At the r2SCAN+rVV10//rev-vdW-DF2 level, SiH2I2 adsorbed on Ru/Si-terminated CsCl-type RuSi(110) precovered with 12.3 F per nm² (0.97 nm² cell) (remark: the same calculation in rev-vdW-DF2 missed its lab check on clean surfaces; the surface itself rearranges; the layer rearranges into a lower form than its reference; an adsorbed state may be short-lived; it may split as it lands; the layer has a lower arrangement that the search missed; may include a further rebuilding of the surface; it binds differently on the clean surface) shows an adsorption energy penalty vs. the clean surface (positive = weaker binding) of 1.34 eV.

At the RPBE//rev-vdW-DF2 level, TiI4 on the CH3CH(CH2)CH3-modified Al3Ti(110) slab (aluminum termination, initial CH3CH(CH2)CH3 surface density 3.6 per nm²) (1.4 nm² surface supercell) (remark: the same calculation in rev-vdW-DF2 missed its lab check on clean surfaces; it may split as it lands; it binds differently on the clean surface) shows an adsorption energy penalty vs. the clean surface (positive = weaker binding) of 1.52 eV.

At the optB88-vdW//rev-vdW-DF2 level, atomic H adsorbed on Ru(10-15) precovered with 2.4 PhEt per nm² (1.69 nm² cell, PhEt: ethylbenzene) (remark: the same calculation in rev-vdW-DF2 missed its lab check on clean surfaces; the clean surface's cell may differ in width) shows an adsorption energy penalty vs. the clean surface (positive = weaker binding) of 0.03 eV.

According to optB88-vdW//rev-vdW-DF2, NH2NH adsorbed on Ir(111) precovered with 1.9 hfac per nm² (1.61 nm² cell, hfac: hexafluoroacetylacetonate) (remark: the same calculation in rev-vdW-DF2 missed its lab check on clean surfaces; the clean surface's cell may differ in width) has an adsorption energy penalty vs. the clean surface (positive = weaker binding) of -0.29 eV.

At the r2SCAN+rVV10//rev-vdW-DF2 level, Zn-precovered Mo(110) (14.3 Zn per nm²) with adsorbed MoOCl3 (1.12 nm² surface supercell) (remark: the same calculation in rev-vdW-DF2 missed its lab check on clean surfaces; an adsorbed state may be short-lived; it may split as it lands) shows an adsorption energy penalty vs. the clean surface (positive = weaker binding) of 3.48 eV.

At the r2SCAN+rVV10//rev-vdW-DF2 level, a TaF5 adsorbate on Si-terminated TaSi2(10-12) bearing 6.5 I atoms nm⁻² (1.53 nm² surface supercell) (remark: the same calculation in rev-vdW-DF2 missed its lab check on clean surfaces; the surface itself rearranges; an adsorbed state may be short-lived; the search may have missed a lower arrangement of the layer; it binds differently on the clean surface) shows an adsorption energy penalty vs. the clean surface (positive = weaker binding) of 0.26 eV.

At the optB88-vdW//rev-vdW-DF2 level, Ni(CH2CCH2) on SiCl-precovered (8.6 nm⁻²) Ni-terminated δ-Ni2Si(100), b<a<c (1.05 nm² surface supercell) (remark: the same calculation in rev-vdW-DF2 missed its lab check on clean surfaces; the layer has a lower arrangement that the search missed; it binds differently on the clean surface) shows an adsorption energy penalty vs. the clean surface (positive = weaker binding) of 2.27 eV.

At the rev-vdW-DF2 level, SiH3SiHSiH3 adsorbed on Co/Si-terminated CoSi(100) precovered with 1.9 (EtCp) per nm² (1.56 nm² cell) (remark: this method missed its lab check on clean surfaces; the clean surface's cell may differ in width) shows an adsorption energy penalty vs. the clean surface (positive = weaker binding) of 0.58 eV.

At the RPBE//rev-vdW-DF2 level, N-precovered Rh(111) (3.8 N per nm²) with adsorbed Rh(CH2CHCH2)3 (1.57 nm² surface supercell) (remark: the same calculation in rev-vdW-DF2 missed its lab check on clean surfaces; it may split as it lands; it binds differently on the clean surface) shows an adsorption energy penalty vs. the clean surface (positive = weaker binding) of -0.33 eV.

At the rev-vdW-DF2 level, Al(C2H5)3(ads) on (Al,Rh)-terminated RhAl(110) with Cl preadsorbed at 5.9 nm⁻² (1.01 nm² surface supercell) (remark: this method missed its lab check on clean surfaces; the layer rearranges into a higher form than its reference, and a lower one may exist; it may split as it lands; it binds differently on the clean surface) shows an adsorption energy penalty vs. the clean surface (positive = weaker binding) of 0.67 eV.

According to RPBE//rev-vdW-DF2, SiH3SiH2 adsorbed on Si-terminated CoSi2(111) precovered with 2.7 Me-amd per nm² (1.49 nm² cell, Me-amd: N,N'-dimethylacetamidinate) (remark: the same calculation in rev-vdW-DF2 missed its lab check on clean surfaces; the layer rearranges into a higher form than its reference, and a lower one may exist; a bond is so stretched that an adsorbate may be little more than its pieces; the layer has a lower arrangement that the search missed; the clean surface was searched harder than the layer; the clean surface's cell may differ in width) has an adsorption energy penalty vs. the clean surface (positive = weaker binding) of 1.28 eV.

At the RPBE//rev-vdW-DF2 level, atomic H adsorbed on Al-terminated RuAl(100) precovered with 2.5 acac per nm² (1.61 nm² cell, acac: acetylacetonate) (remark: the same calculation in rev-vdW-DF2 missed its lab check on clean surfaces; the clean surface's cell may differ in width) shows an adsorption energy penalty vs. the clean surface (positive = weaker binding) of -0.11 eV.

According to RPBE//rev-vdW-DF2, EtCpH adsorbed on Ni/Si-terminated NiSi(111) precovered with 1.9 (EtCp) per nm² (1.54 nm² cell, EtCpH: 1-ethylcyclopentadiene) (remark: the same calculation in rev-vdW-DF2 missed its lab check on clean surfaces; the clean surface's cell may differ in width) has an adsorption energy penalty vs. the clean surface (positive = weaker binding) of 0.69 eV.

According to optB88-vdW//rev-vdW-DF2, SiH3SiH2 on the Si-terminated IrSi(011) surface (axes b < a < c) with a precoverage of 7.6 Si per nm² (1.57 nm² surface supercell) (remark: the same calculation in rev-vdW-DF2 missed its lab check on clean surfaces; an adsorbate has partly split) has an adsorption energy penalty vs. the clean surface (positive = weaker binding) of 0.95 eV.

At the r2SCAN+rVV10//rev-vdW-DF2 level, Al(CH3)2Cl on the CH3-modified Al3Ta(110) slab (aluminum termination, initial CH3 surface density 8.6 per nm²) (1.4 nm² surface supercell) (remark: the same calculation in rev-vdW-DF2 missed its lab check on clean surfaces; the layer has a lower arrangement that the search missed; it binds differently on the clean surface) shows an adsorption energy penalty vs. the clean surface (positive = weaker binding) of 1.08 eV.

At the r2SCAN+rVV10//rev-vdW-DF2 level, AlH(CH3)2 adsorbed on Al/Sc-terminated Al3Sc(111) precovered with 2.5 (MeCp) per nm² (2.03 nm² surface supercell) (remark: the same calculation in rev-vdW-DF2 missed its lab check on clean surfaces; the surface itself rearranges; the layer rearranges into a higher form than its reference, and a lower one may exist; an adsorbed state may be short-lived; may include a further rebuilding of the surface; the clean surface's cell may differ in width) shows an adsorption energy penalty vs. the clean surface (positive = weaker binding) of 0.43 eV.

According to optB88-vdW//rev-vdW-DF2, MoO2Cl2/N(CH3)2-covered tetragonal MoSi2(112) (Si-terminated, 4.0 N(CH3)2/nm²) (1.24 nm² surface supercell) (remark: the same calculation in rev-vdW-DF2 missed its lab check on clean surfaces; the surface itself rearranges; it may split as it lands; an adsorbed state may be short-lived) has an adsorption energy penalty vs. the clean surface (positive = weaker binding) of 0.21 eV.

At the rev-vdW-DF2 level, CoCl2(ads) on (Al,Co)-terminated CoAl(110) with Cl preadsorbed at 6.6 nm⁻² (0.91 nm² surface supercell) (remark: this method missed its lab check on clean surfaces; it may split as it lands) shows an adsorption energy penalty vs. the clean surface (positive = weaker binding) of 1.03 eV.

According to RPBE//rev-vdW-DF2, a SiHCl3 adsorbate on Si-terminated Mo3Si(110) bearing 7.4 Br atoms nm⁻² (1.35 nm² surface supercell) (remark: the same calculation in rev-vdW-DF2 missed its lab check on clean surfaces; it binds differently on the clean surface) has an adsorption energy penalty vs. the clean surface (positive = weaker binding) of 0.03 eV.